compound & space group & system & method & remark & result \\
\hline
ordered SiS₀.₅Se₁.₅ & Cm & substitutional Cl on the Se site (site 3 of 3), 1 of 18 replaced & DFT (LDA) & - & net μ_spin per cell 0.968 μB; largest single-site spin moment (m_max) 0.218 μB \\
V6WSi & Pm-3 & neutral Si vacancy, 32-atom cell & DFT-PBEsol & - & density of electronic states g(E) within roughly 0.4 eV on either side of the Fermi level 1.088 states/eV per atom \\
rock-salt InAs & Fm-3m & Mn substituting for In, 1 in 16 & DFT-r2SCAN & doubtful & net μ_spin per cell 2.449 μB \\
AuBaScSe₃(0 1 0) surface & P2₁/m & t_film = 10.2 Å & r²SCAN+SOC & - & ionisation energy 5.07 eV \\
LuSeO3Cl & Pnma & (010) surface, 10.2 Å film & HISS & - & ionisation energy 8.86 eV \\
FeGeMn(0 0 1) surface & Pnma & t_film = 11.2 Å & PET-OMat-S (machine-learned potential) & - & E_surf 1.74 J m-2 \\
Cl₆MoNa & R3̄ & - & DFT-r2SCAN & - & density of electronic states g(E) within roughly 0.4 eV on either side of the Fermi level 0.412 states/eV per atom; spin polarisation of the electronic states near the Fermi level 98.97 %; largest single-site spin moment (m_max) 0.950 μB \\
HfZrSn6S16 & Cm & - & r²SCAN+D3(BJ) & - & energy of mixing ΔE_mix (reference states: ZrSn₃S₈ and HfSn₃S₈, both in space group P3m1) 0.037 meV per atom \\
Ru2CoCuAl2 & P4/mmm & (110) surface, 4.1 Å film & DFT-r2SCAN & doubtful & work function φ 4.50 eV \\
AlNiRh₂ & Fm3̄m & - & DFT-PBEsol & - & a 5.881 angstrom \\
Br₄Cs₂I₂Ta & I4/mmm & - & r²SCAN-L & - & volume per atom 37.9 Å3/atom \\
CaGaNi₂(112̄0) surface & P6₃/mmc & t_film = 10.2 Å & DFT (LDA) & doubtful & density of electronic states g(E) within roughly 0.2 eV on either side of the Fermi level 0.780 states/eV per atom \\
Hf₅N₄(0 0 1) surface & I4/m & t_film = 9.1 Å & r²SCAN+SOC & - & work function φ 2.83 eV \\
Cu₃Pt₃Ti₂ & R32 & - & EAM (force field) & - & volume per atom 14.0 Å3/atom \\
NbS₄Te₂W₂ & P1 & neutral W antisite on the Te site (site 1 of 2), 36-atom simulation cell & rVV10 & - & density of electronic states g(E) within roughly 0.4 eV on either side of the Fermi level 0.313 states/eV per atom \\
CoPdSb2 & P-3m1 & (10-10) surface, 13.7 Å film & HISS & doubtful: it includes the strain energy of another functional's geometry & E_surf 0.99 J m-2 \\
HfSe₂SnTe₂ & C2/m & - & r²SCAN-L & doubtful: it relaxed to a cell whose proportions differ from the given one's by over 8% & density of electronic states g(E) within roughly 0.2 eV on either side of the Fermi level 0.303 states/eV per atom \\
rh-diindium trioxide & - & substitutional Au on the In site, 1 of 12 replaced & DFT-r2SCAN & - & net μ_spin per cell 2 μB; largest single-site spin moment (m_max) 0.884 μB \\
CaSSeSn & I4̄m2 & - & vdW-DF2 & - & effective mass of electrons 0.11 m0 \\
V2MoFe & Fm-3m & (110) surface, 6.2 Å film & DFT-HSE06 & doubtful: it includes the strain energy of another functional's geometry & E_surf 3.37 J m-2 \\
Cu₃Ga₄GeSr₂ & P4̄m2 & substitutional Si on the Ga site (site 1 of 3), doped with 6.25% silicon & DFT-r2SCAN & - & a 4.226 angstrom; c 10.64 angstrom; avg. dopant–NN distance (4 neighbors) 2.429 angstrom; volumetric strain based on volume per atom -0.565 % \\
HHgI & P1 & 2D sheet, 1 layer thick & HSEsol & - & calculated lowest direct bandgap 2.481 eV \\
AgPd₃(0001) surface & P6₃/mmc & t_film = 4.6 Å & vdW-DF-cx & - & work function φ 5.21 eV \\
Ca3Zn2As4 & C2/m & (010) surface, 6.2 Å film & DFT-r2SCAN & - & E_surf 0.91 J m-2 \\
CoFe₃Mn(1 1 0) surface & Imm2 & t_film = 4.0 Å & DFT-r2SCAN & - & calculated bandgap 0.00 eV \\
GeHf₆Sn₂ & P6̄2m & - & DFT-r2SCAN & - & density of electronic states g(E) within roughly 0.2 eV on either side of the Fermi level 0.334 states/eV per atom \\
ZrTi3Te8 & R-3m & sheet, 2 layers & rVV10 & - & work function φ 5.03 eV \\
Ba3Sr4 & I4/mmm & (101) surface, 4.7 Å film & DFT-r2SCAN & - & E_surf 0.38 J m-2 \\
ordered Ta₀.₅Nb₁.₅S₅ & P1 & - & DFT-r2SCAN & - & ΔEf -0.89 eV per atom \\
Mg₂Rh & Cmcm & neutral N at an interstitial site, supercell of 36 atoms, under magnesium-rich conditions & DFT-HSE06 & doubtful: it includes the strain energy of another functional's geometry & ΔEf 0.58 eV \\
BaCa2LaCu & P4/mmm & - & DFT-PBEsol & - & density of electronic states g(E) within roughly 0.4 eV on either side of the Fermi level 1.154 states/eV per atom \\
Co₅Cu₂(112̄0) surface & R3̄m & t_film = 3.7 Å & DFT-r2SCAN & - & work function φ 4.33 eV \\